DFT results

one H2O molecule on free-standing monolayer h-BN with a divacancy by r2SCAN+rVV10 (remark: r2SCAN+rVV10 missed its lab check on the few such cases measured; bonds of the sheet break open; one such state, which may not be the lowest) → energy relative to the free gas (dissociated and chemisorbed) -9.60 eV
one He atom on free-standing pristine monolayer 1H-WSe2 by HSE06-D3(BJ) on r2SCAN+rVV10 geometries (remark: r2SCAN+rVV10 missed its lab check on the few such cases measured; the top may be in a higher spin state; partly strain, at r2SCAN+rVV10's lattice constant) → permeation TS energy (gas-phase reference) 5.08 eV, energy barrier Eb for crossing the membrane from the physisorption well 5.09 eV, energy barrier from the in-pore well to the highest point of the permeation path 0.37 eV
one molecule of H2O on freestanding holey graphene with one carbon hexagon removed and the 6 C atoms bordering the hole exchanged for N by HSE06-D3(BJ) on r2SCAN+rVV10 geometries (remark: r2SCAN+rVV10 missed its lab check on the few such cases measured; may not be converged; one such state, which may not be the lowest) → energy relative to the free gas (dissociated and chemisorbed) 0.231 eV
one Kr atom on free-standing graphene with a ten-atom hole (two fused rings) whose 8 rim atoms each carry one H by rev-vdW-DF2 on r2SCAN+rVV10 geometries (remark: r2SCAN+rVV10 missed its lab check on the few such cases measured; partly strain, at r2SCAN+rVV10's lattice constant) → permeation TS energy (gas-phase reference) 0.34 eV, energy barrier Eb for crossing the membrane from the physisorption well 0.47 eV
one N2 molecule on free-standing monolayer 1H-MoS2 with one Mo vacancy by r2SCAN+rVV10 (remark: r2SCAN+rVV10 missed its lab check on the few such cases measured; one such state, which may not be the lowest) → energy relative to the free gas (chemisorbed) 2.74 eV
one HF molecule on free-standing monolayer 1H-WSe2 with two Se vacancies, one in each face and as close as they can be by r2SCAN+rVV10 (remark: r2SCAN+rVV10 missed its lab check on the few such cases measured; one such state, which may not be the lowest) → energy relative to the free gas (dissociated and chemisorbed) -0.82 eV
one H2 molecule on free-standing pristine monolayer InSe by HSE06-D3(BJ) on r2SCAN+rVV10 geometries (remark: r2SCAN+rVV10 missed its lab check on the few such cases measured; partly strain, at r2SCAN+rVV10's lattice constant) → permeation TS energy (gas-phase reference) 1.61 eV, energy barrier Eb for crossing the membrane from the physisorption well 1.68 eV, energy barrier from the in-pore well to the highest point of the permeation path 1.13 eV
one Cl2 molecule on free-standing pristine hexagonal bilayer SiO2 by HSE06-D3(BJ) on r2SCAN+rVV10 geometries (remark: r2SCAN+rVV10 missed its lab check on the few such cases measured; partly strain, at r2SCAN+rVV10's lattice constant) → permeation TS energy (gas-phase reference) 1.65 eV, energy barrier Eb for crossing the membrane from the physisorption well 1.88 eV, energy barrier from the in-pore well to the highest point of the permeation path 0.62 eV
lone He atom on a substrate-free pristine SiO2 bilayer with a hexagonal lattice by rev-vdW-DF2 on r2SCAN+rVV10 geometries (remark: r2SCAN+rVV10 missed its lab check on the few such cases measured; partly strain, at r2SCAN+rVV10's lattice constant) → permeation TS energy (gas-phase reference) 0.109 eV, energy barrier Eb for crossing the membrane from the physisorption well 0.136 eV, energy barrier from the in-pore well to the highest point of the permeation path 0.152 eV
one Ar atom on free-standing monolayer h-BN with a ten-atom hole (two fused rings) whose 8 rim atoms each carry one H, the relaxed defect's two sides differ, and one is called the upper by HSE06-D3(BJ) on r2SCAN+rVV10 geometries (remark: r2SCAN+rVV10 missed its lab check on the few such cases measured; partly strain, at r2SCAN+rVV10's lattice constant) → permeation TS energy (gas-phase reference) 0.355 eV, barrier to pass through the sheet from its physisorption well on the upper side 0.45 eV
one He atom on free-standing monolayer h-BN with a triangular nine-atom hole (six B and three N) whose 9 rim atoms each carry one H by HSE06-D3(BJ) on r2SCAN+rVV10 geometries (remark: r2SCAN+rVV10 missed its lab check on the few such cases measured; partly strain, at r2SCAN+rVV10's lattice constant) → permeation TS energy (gas-phase reference) 0.004 eV, energy barrier Eb for crossing the membrane from the physisorption well 0.027 eV
one Xe atom on free-standing monolayer h-BN with a six-atom hole (one ring) whose 6 rim atoms each carry one H by rev-vdW-DF2 on r2SCAN+rVV10 geometries (remark: r2SCAN+rVV10 missed its lab check on the few such cases measured; partly strain, at r2SCAN+rVV10's lattice constant) → permeation TS energy (gas-phase reference) 2.64 eV, energy barrier Eb for crossing the membrane from the physisorption well 2.79 eV
one Ne atom on free-standing monolayer h-BN with a four-atom hole (one N and its three neighbours) whose 6 rim atoms each carry one H by r2SCAN+rVV10 (remark: r2SCAN+rVV10 missed its lab check on the few such cases measured) → permeation TS energy (gas-phase reference) 0.42 eV, ΔE_ads in the physisorption well (negative when bound) -0.075 eV, energy barrier Eb for crossing the membrane from the physisorption well 0.49 eV
one H2 molecule on free-standing pristine monolayer 1H-TaS2 by rev-vdW-DF2 (remark: r2SCAN+rVV10 missed its lab check on the few such cases measured; one such state, which may not be the lowest) → energy relative to the free gas (dissociated and chemisorbed) -0.95 eV